{"compound": "MgNi₃Si₂", "space_group": "P6/mmm", "method": "r²SCAN", "remark": "the magnetic order is undecided", "magnetic moment [μB/atom]": 0.04}
{"compound": "Sc2In4O9", "space_group": "P-3c1", "method": "r²SCANh", "magnetic moment [μB/atom]": 0.00}
{"compound": "Hf3SiO", "space_group": "Cmcm", "method": "r²SCAN", "magnetic moment [μB/atom]": 0.00}
{"compound": "La₂MgNiO₆", "space_group": "R3̄", "method": "r²SCAN+U+rVV10", "magnetic moment [μB/atom]": 0.00}
{"compound": "chalcopyrite GeSb₂Zn", "method": "PBEsol", "magnetic moment [μB/atom]": 0.00}
{"compound": "La2O2(SO4)", "space_group": "C2/c", "method": "r²SCAN", "magnetic moment [μB/atom]": 0.00}
{"compound": "MoAl4", "space_group": "Cm", "method": "PBEsol", "magnetic moment [μB/atom]": 0.00}
{"compound": "Ag5SbS4", "space_group": "Cc", "method": "HSEsol", "magnetic moment [μB/atom]": 0.00}
{"compound": "CoCuGe₂Hf₂", "space_group": "P3m1", "method": "r²SCAN", "magnetic moment [μB/atom]": 0.00}
{"compound": "NiS₈V₄", "space_group": "C2/m", "method": "r²SCAN", "magnetic moment [μB/atom]": 0.00}
{"compound": "LuRu₂Si₂", "space_group": "I4/mmm", "method": "r²SCAN", "magnetic moment [μB/atom]": 0.00}
{"compound": "AgSr₃Zn", "space_group": "P2₁/m", "method": "r²SCAN", "magnetic moment [μB/atom]": 0.00}
{"compound": "Ca3SiO", "space_group": "Pnma", "method": "r²SCAN", "magnetic moment [μB/atom]": 0.00}
{"compound": "AgAl₂CuTe₄", "space_group": "I4̄", "method": "r²SCAN+rVV10", "magnetic moment [μB/atom]": 0.00}
{"compound": "Ba₂FeO₅Y", "space_group": "P2₁/c", "method": "r²SCAN+U", "magnetic moment [μB/atom]": 0.00}
{"compound": "MgPt₂Zn₄", "space_group": "P4₂/mnm", "method": "r²SCAN", "magnetic moment [μB/atom]": 0.00}